DFT results

Cr₂N (P2₁/c, no. 14); r2SCAN with spin–orbit coupling; μ_orb of Cr (spins ∥ [−0.57 0 1]) -0.012 Bohr magnetons; Cr orbital moment for magnetization along the b axis -0.010 Bohr magnetons
Au₂F₈Sr (Pnnm, no. 58), Mössbauer signal from 197Au nuclei; r2SCAN; Au Mössbauer ΔE_Q -2.01 mm/s; principal EFG component V_zz at the Au site -18.8 ×10²¹ V/m²; η_Q(Au) 0.23
AuKSe₂ (P4/mbm, no. 127), mobile holes (h⁺); HSE06 with spin–orbit coupling; highest power factor normalised by the relaxation time at room temperature 9.6 ×10¹⁰ W/(m K² s); highest power factor normalised by the relaxation time at 600 K 33 ×10¹⁰ W/(m K² s); highest power factor normalised by the relaxation time at 900 K 53 ×10¹⁰ W/(m K² s)
Na2AuSbCl6 (P1), 197Au Mössbauer spectrum; r2SCAN+rVV10; Au Mössbauer ΔE_Q -3.92 mm/s; principal EFG component V_zz at the Au site -36.4 ×10²¹ V/m²; η_Q(Au) 0.29
AuCuS₄ (P2/c, no. 13); r2SCAN; principal EFG component V_zz at the Au site 26.5 ×10²¹ V/m²; η_Q(Au) 0.40
rhombohedral perovskite AlLaO₃, Mg(Al)-Sr(La) pair; HSE06 (remark: the host may rearrange around Mg_Al–Sr_La(+2); a level of Mg_Al–Sr_La may be missing; shallow levels aren't counted); maximum stable defect charge q 2 e
Ba₃Ge₁₆Rh₄ (I4/mmm, no. 139); r2SCAN; lowest plasmon energy ħω_pl 13.32 eV; width of the hyperbolic region 0.00 eV
zinc gallate (100)/Cu₂ZnGeTe₄(001) heterojunction; r2SCAN+rVV10 with HSE06 band edges; VBO (ZnGa₂O₄ relative to Cu₂ZnGeTe₄) -3.27 eV; CBO (ZnGa₂O₄ relative to Cu₂ZnGeTe₄) 0.82 eV
Au₄Sn₆Sr (I4̄2m, no. 121), Mössbauer signal from 197Au nuclei; r2SCAN; Au Mössbauer ΔE_Q -0.95 mm/s; principal EFG component V_zz at the Au site -8.94 ×10²¹ V/m²; η_Q(Au) 0.14
IrMnPtRh (Pmmm, no. 47); r2SCAN; principal EFG component V_zz at the Ir site -5.47 ×10²¹ V/m²; η_Q(Ir) 0.85; Ir quadrupolar coupling magnitude 108 MHz; highest-frequency Ir NQR line 60.2 MHz; principal EFG component V_zz at the Pt site -5.43 ×10²¹ V/m²; η_Q(Pt) 0.32
AgZn2WO6 (P21/c); r2SCAN shifted to the HSE06 gap; α_direct at λ = 589 nm 6.7 per μm
ZnS (P3m1), electrons; HSE06 with spin–orbit coupling; highest power factor normalised by the relaxation time at room temperature 1.5 ×10¹⁰ W/(m K² s); highest power factor normalised by the relaxation time at 600 K 4.5 ×10¹⁰ W/(m K² s); highest power factor normalised by the relaxation time at 900 K 8.0 ×10¹⁰ W/(m K² s)
BiCl₄Nd₃O₄ (Pmm2, no. 25); HSE06 (remark: 4f levels left out); calculated band gap including spin-orbit coupling 4.33 eV; calculated spin-orbit-corrected direct band-gap energy 4.47 eV
C₁₂H₃₂Au₂Cl₈N₂O₆ (P1̄, no. 2), Mössbauer signal from 197Au nuclei; r2SCAN+rVV10; Au Mössbauer ΔE_Q 0.11 mm/s; principal EFG component V_zz at the Au site 1.01 ×10²¹ V/m²; η_Q(Au) 0.55
Br₃Cl₄Rb₈ (C2/m, no. 12); r2SCAN+rVV10; m_h* along b 3.0 m_0; hole effective mass along a 3.0 m_0; m_h* (⊥ ab plane) 5.3 m_0
IrNiSe₆ (P1̄, no. 2); r2SCAN; Ir quadrupolar coupling magnitude 121 MHz; highest-frequency Ir NQR line 67.0 MHz
TaCrRh6 (P4/mmm); r2SCAN with spin–orbit coupling; chromium orbital moment m_orb for S ∥ c 0.002 Bohr magnetons; μ_orb of Cr (spins ∥ a) 0.008 Bohr magnetons
Co₂CuIrZr₈ (C222, no. 21); r2SCAN with spin–orbit coupling; iridium orbital moment m_orb for S ∥ c 0.006 Bohr magnetons; Ir orbital moment for magnetization along the b axis 0.004 Bohr magnetons
AuBaSTe₂Y (Cmcm, no. 63); r2SCAN+rVV10; principal EFG component V_zz at the Au site -2.25 ×10²¹ V/m²; η_Q(Au) 0.75; Au quadrupolar coupling magnitude 29.7 MHz; highest-frequency Au NQR line 16.2 MHz
lead zirconate (100)/bismuth diselenide (100) heterojunction; r2SCAN+rVV10 with HSE06 band edges; VBO (PbZrO₃ relative to BiSe₂) -1.52 eV; CBO (PbZrO₃ relative to BiSe₂) 1.24 eV
Ag2CuInS4 (I-4); r2SCAN; root mean square atomic displacement (S, ∥ c, 298 K) 0.132 Å; 298 K rms displacement ⟨u_⊥c²⟩^(1/2) of sulfur atoms 0.126 Å
a-Ba₀.₈Y₀.₂O₁.₁/gallium nitride insulator-semiconductor interface; r2SCAN with hybrid band edges (remark: a learned potential made the glass; this method missed its lab check); hole barrier height -0.125 eV
Hg₂Na₃O₆Pd (C2/m, no. 12); HSE06; calculated bandgap 0.39 eV
AgC₂O₆Rb₂ (C2/m, no. 12); r2SCAN shifted to the HSE06 gap; α_direct at λ = 589 nm 43 per μm